First-principles data

[HSE06+D3(BJ)//r2SCAN+rVV10] isolated Cu atom adsorbed on the basal plane of single-layer 1T-PtSe2, non-reacted adsorption configuration (remark: the same calculation in r2SCAN+rVV10 missed its lab check): atomic binding energy to the surface, referenced to the atom in vacuum (positive if bound) = 1.76 eV
[ωB97M-V//ωB97X-D3(BJ)] protolytic ligand substitution of Rh(CH2CHCH2)3(g) with (CH3)3CNH2(g) that produces Rh((CH3)3CNH)(CH2CHCH2)2(g) and releases CH3CHCH2(g) (remark: this method missed its lab check on transition metals' reaction enthalpies): ΔHr(T = 298 K) = 84.2 kJ mol⁻¹, Gibbs free energy of reaction at 100 °C and 1 bar = 79.7 kJ mol⁻¹, Gibbs free energy of reaction at 200 °C and 1 bar = 79.3 kJ mol⁻¹, Gibbs free energy of reaction at 300 °C and 1 bar = 79.1 kJ mol⁻¹, Gibbs free energy of reaction at 400 °C and 1 bar = 79.1 kJ mol⁻¹
[r2SCAN] Σ59 (553)[1-10] symmetric tilt grain boundary in rock-salt HfN (remark: a lower structure may exist; may depend on the cell's size): nearest-neighbor Hf-Hf distance (shortest) = 2.93 Å, minimum Hf-N distance = 2.11 Å, nearest-neighbor N-N distance (shortest) = 2.69 Å
[r2SCAN-D4//ωB97X-D3(BJ)] the gas-phase dissociative electron attachment e⁻ + WOCl4(OH2) → WOCl4⁻ + H2O (remark: not checked against measurements): thermodynamic threshold energy at 0 K = -2.76 eV
[PBEsol on r2SCAN+rVV10 geometries] MFM capacitor at V = 0 (film: Pca21 Hf0.5Zr0.5O2 (001), both electrodes: W (110)), 8 cation planes thick, ordered alloy, bcc W strained to fit the film, single domain, polarization counted from cubic fluorite, with Si in place of all the outermost cations at its top interface, at the top electrode (remark: the same calculation in r2SCAN+rVV10 missed its lab check; an interface reacted; includes any change in the interface's bonding): change in electron barrier height on polarisation reversal (pointing away from the electrode minus towards it) = 0.45 eV
[PBEsol on HSE06 geometries] diamond cubic Si (space group Fd-3m), Ag on Si's site next to interstitial H, charge +1, spin 1/2, about C1 symmetry, nucleus: Si with 4 Si at 2.33 to 2.36 Å, 6.14 Å from the atom with the most spin (remark: the isotropic part lacks core polarization): ²⁹Si isotropic hyperfine coupling constant = -6.89 MHz, axial spin-dipolar term b of the ²⁹Si A-tensor (A∥ = a_iso + 2b) = -3.86 MHz
[rev-vdW-DF2] SiClF3 adsorbed on Si/Ti-terminated C54-TiSi2(131) (axes a < b < c) (remark: this method missed its lab check): adsorption energy E_ads (negative = bound) = -0.60 eV, formation energy (gas-phase reference states: HF, SiH4, HCl, H2) = -5.24 eV
[harmonic transition-state theory on rev-vdW-DF2] the reaction cyclo[CCH2CH2CHCH(O)CH2CH2CH]* + O* → cyclo[CCCH2CH2CH(O)CHCH2CH2]* + OH* on Ir(211) (remark: this method missed its lab check on barriers): log10 of the forward rate constant in s⁻¹ at 200 °C, per site at unit coverages = -3.1, log10 of the forward rate constant in s⁻¹ at 300 °C, per site at unit coverages = -0.3, log10 of the forward rate constant in s⁻¹ at 400 °C, per site at unit coverages = 1.7, log₁₀(k_−1/s⁻¹), reverse step, per site with θ = 1 for each reacting adsorbate, T = 300 °C = -2.9
[r2SCAN+rVV10] monoclinic (P21/c) HfO2 with La on 6.25% of the cation sites and compensating vacancies on 1.56% of the O sites, clamped to the polar phase's (111) plane at -3% biaxial strain, in its own lowest orientation, one quasi-random Hf30La2O63 cell: mass density = 10.127 g/cc, ω_eff of the polar phonons = 330 cm^-1
[r2SCAN+rVV10] Ti adatom on free-standing single-layer hexagonal BN with an SW defect, adatom arriving from the upper side, at its relaxed position, 72-atom periodic layer (remark: the atom heals the defect): absolute HOMO level on the vacuum scale, atom side = -3.42 eV, absolute LUMO level on the vacuum scale, atom side = -2.61 eV
[DLPNO-CCSD(T)/CBS//B3LYP-D4 plus ωB97M-V/SMD solvation] solution-phase reaction CH3C(O)OOH + GeF2(SiH3)2 → CH3COOH + GeF2(SiH3)(OSiH3) (solvent: water), in pure water, 1 M undissociated molecules, continuum solvation only (remark: checked against only a few measurements): Gibbs free energy of reaction at 25 °C = -459.4 kJ mol⁻¹
[r2SCAN] amorphous mixed oxide of indium, gallium and zinc in the atomic proportions 3:1:2, O atom (bonded to 4 Zn; 3.22 Å from the defect) at an O vacancy (charge +2; the missing O was bonded to 1 In and 2 Zn; nearest metals Zn at 2.2 Å, In at 2.6 Å, Zn at 2.9 Å, Zn at 3.2 Å and In at 3.2 Å) (remark: such values missed their lab check; a learned potential made the glass): ¹⁷O quadrupolar coupling constant C_Q = -1.17 MHz, ηQ = 0.55
[HSE06] GaN (gallium nitride), Ni(Ga), lowest-energy configuration for each charge state (remark: not checked against measurements): lowest principal elastic dipole moment at charge 0 (positive sign: defect expands the lattice) = -0.9 eV, intermediate eigenvalue of the elastic dipole tensor in charge state 0 (positive for lattice expansion) = -0.9 eV, P1 in the 0 charge state (elastic dipole principal values ordered P1 ≥ P2 ≥ P3, positive for dilatation of the crystal) = -0.8 eV
[r2SCAN] AlN (aluminum nitride), Li(Al), lowest-energy configuration for each charge state (remark: not checked against measurements): (−1/−2) level relative to the valence band maximum = 1.36 eV, pressure dependence of the (-1/-2) level above EV, d(ET − EV)/dP = 3 meV/GPa, pressure coefficient of EC − ε(-1/-2) = 39 meV/GPa
[LAK on r2SCAN geometries] amorphous mixed oxide of indium, gallium and zinc in the atomic proportions 2:2:1, O atom (bonded to 1 In, 2 Ga and 1 Zn at 1.88 to 2.28 Å), sample 3, generated by quenching, no defect introduced (remark: such values missed their lab check; a learned potential made the glass): ¹⁷O quadrupolar coupling constant C_Q = 2.90 MHz
[rev-vdW-DF2] Cu(100) with H at the transition state for inward diffusion, 1.7 × 10¹⁴ H atoms/cm², between the preferred adsorption site and the preferred site up to 2.15 Å below the surface: maximum displacement of the host atoms = 0.37 Å, host deformation energy = 0.25 eV
[r2SCAN+rVV10] amorphous WO3 with an OH density of 4.1 nm⁻², as a model of native W oxide, reaction Hf(OiPr)4 → Hf(OiPr)3* + OiPr* (Hf(OiPr)4 = tetraisopropoxohafnium), 1.46 nm² surface unit cell (remark: not checked against measurements; one patch of a glass that a learned potential made): final-state energy with products adsorbed, relative to reactants at infinite separation = -1.63 eV
[r2SCAN+rVV10//rev-vdW-DF2] cleavage of AlH(CH3)2* into AlH(CH3)* and CH3* on the aluminum-terminated (001) face of theta-CuAl2 already bearing 6.8 adsorbed CH3 per square nanometer, 1.46 nm² surface supercell (remark: the same calculation in rev-vdW-DF2 missed its lab check on clean surfaces' barriers; the saddle has no imaginary mode on a rigid slab; the surface itself rearranges; the layer rearranges into a higher form than its reference, and a lower one may exist): apparent activation energy relative to the gas-phase reactant = -0.76 eV, TS energy shift, covered minus clean surface, gas-referenced = 0.85 eV
[LAK on r2SCAN geometries] amorphous mixed oxide of indium, gallium and zinc in the atomic proportions 2:3:1, In atom (bonded to 5 O; to 6 O without the defect; 2.64 Å from the defect) at an O vacancy holding one H (charge +1; as H on metal; the missing O was bonded to 1 In, 2 Ga and 1 Zn; nearest metals Ga at 2.0 Å, Ga at 2.2 Å, Zn at 2.2 Å, In at 2.6 Å and Ga at 2.9 Å) (remark: such values missed their lab check, which had only other elements; a learned potential made the glass; includes a lasting rearrangement of the glass): nuclear quadrupole interaction constant C_Q(¹¹⁵In) = -164 MHz
[RPBE] a 6-atom Au cluster on Al(111), lowest form found, unreacted with the surface (remark: the same calculation in r2SCAN+rVV10 missed its lab check; a larger cell may hold a lower, longer shape): energy per atom to break the cluster up completely into isolated adatoms on the surface = 0.01 eV, energy to remove one atom from the cluster as an isolated adatom = 0.01 eV, formation energy per atom relative to the bulk metal = -0.43 eV, mean adsorption energy per atom relative to free atoms (positive = exothermic) = 2.89 eV, binding energy relative to separate adsorbed clusters of 4 and 2 atoms (positive if bound) = -0.04 eV, binding energy relative to separate adsorbed clusters of 3 and 3 atoms (positive if bound) = -0.08 eV
[r2SCAN+rVV10] Er-doped rutile TiO2 with 1 Er replacing Ti and 1 interstitial H per 8 formula units, minimum-energy configuration among those examined, no residual stress, sp. gr. P1, rutile parent-cell axes (a ≤ b) (remark: not checked against measurements; undoped rutile TiO2 comes out much too soft; includes local shifts around the defects): mean Ti polar displacement along the a axis = 0.074 Å, mean Ti polar displacement along the b axis = 0.043 Å, mean polar displacement Δ_Ti along c = 0.010 Å
[ωB97M-V//ωB97X-D3(BJ)] gas-phase dissociative electron attachment e⁻ + TaMeCl4 → TaCl4 + CH3⁻ (remark: not checked against measurements): thermodynamic threshold energy at 0 K = 2.23 eV
[ωB97X-D3(BJ)] prereaction complex for the ligand exchange Si(OCH3)4(g) + Al(CH3)3(g) → Si(CH3)(OCH3)3(g) + Al(CH3O)(CH3)2(g), singlet state: r_Si–O (bond cleaved in the reaction) = 1.68 Å, bond order (Mayer) of the Si–O bond broken on going from reactants to products = 0.97, r_Al–C (bond cleaved in the reaction) = 1.97 Å, bond order (Mayer) of the Al–C bond broken on going from reactants to products = 1.04, Si–C distance (bond formed in the reaction) = 3.63 Å, Mayer bond index of the Si-C bond that the reaction creates = 0.00
[B2GP-PLYP-D3(BJ)//ωB97X-D3(BJ)] Br-loss channel forming LaBr2⁻ in DEA to gaseous LaBr3 (remark: not checked against measurements): thermodynamic threshold energy at 0 K = 3.26 eV
[r2SCAN with HSE06 band edges] Al7BN8 (space group Cm, No. 8), In(Al), ordered compound, not a random alloy, Wyckoff site 4b, 4 × N at d_avg = 1.90 Å (remark: a charge may not be stable; the carriers may be the host's own; the host's gap may be too narrow): (−1/−2) level relative to the valence band maximum = 4.92 eV, (−1/−2) level's depth below the conduction band minimum = 0.16 eV
[r2SCAN+rVV10] hexafluorobutadiene adsorbed on bare Ti(0001), coverage 0.84 per nm², intact (remark: the slab's magnetism is unchecked; the slab's magnetism is probably much exaggerated; at best metastable, as a reacted form is lower in r2SCAN+rVV10): substrate deformation energy E_def,sub = 0.03 eV, molecular deformation energy on adsorption = 0.03 eV, interaction energy of the strained adsorbate and surface in the distortion/interaction analysis = -0.56 eV, nonlocal correlation contribution to the adsorption energy (dispersion) = -0.35 eV
[binary-encounter-Bethe (BEB) theory on Hartree-Fock orbitals with an ωB97M-V threshold] gaseous Pd(hfac)2, name: bis(hexafluoroacetylacetonato)palladium (remark: not checked against measurements; Hartree-Fock's electronic state may differ from DFT's): electron-impact TICS at 70 eV = 30.4 Å², electron-impact TICS at 100 eV = 32.9 Å², electron-impact TICS at 200 eV = 30.3 Å², electron-impact TICS at 500 eV = 20.0 Å², electron-impact TICS at 1000 eV = 12.8 Å²
[CCSD(T)//ωB97X-D3(BJ)] the gas-phase dissociative ionization e⁻ + BiOF → BiO⁺ + F + 2 e⁻ (remark: not checked against measurements): thermodynamic threshold energy at 0 K = 11.97 eV
[scalar-relativistic r2SCAN] free pair of neutral chlorine and nickel atoms, lowest-lying state found, taken as positive with the positive pole at Ni: net electric dipole at a pair distance of 1.8 Å = 3.33 D
[harmonic transition-state theory on optB88-vdW//rev-vdW-DF2] Langmuir–Hinshelwood step MoOF4* + SiH3* → MoOF3* + SiH3F* on Mo(110) (remark: the same calculation in rev-vdW-DF2 missed its lab check on barriers): log10 of the forward rate constant in s⁻¹ at 200 °C, per site at unit coverages = 7.9, log10 of the forward rate constant in s⁻¹ at 300 °C, per site at unit coverages = 8.7, log10 of the forward rate constant in s⁻¹ at 400 °C, per site at unit coverages = 9.3, log₁₀(k_−1/s⁻¹), reverse step, per site with θ = 1 for each reacting adsorbate, T = 300 °C = 2.3
[ωB97X-D3(BJ)] gaseous Fe(CO)3(N2)⁻, doublet, anion of: tricarbonyl(dinitrogen)iron: θ_max(C–Fe–N) = 119 degrees
[HSE06+rVV10 on r2SCAN+rVV10 geometries] one zirconium atom on an unsupported 1H-phase WS2 monolayer with one sulfur vacancy on the upper side (remark: the same calculation in r2SCAN+rVV10 missed its lab check): adsorption energy at the most stable site, relative to the isolated atom (positive = bound) = 6.73 eV, saddle-point energy for passing through, measured from the free-atom limit = 0.19 eV, energy of the most strongly bound site measured from the adatom state on the pristine sheet = -4.39 eV, ΔETS for passing through the sheet (ref. adatom on pristine sheet) = 2.54 eV